First-principles data

Na2AgTaO4 [P2/c, No. 13] by r²SCAN -> calculated density 6.52 g/cm³, cohesive energy E_c 5.20 eV per atom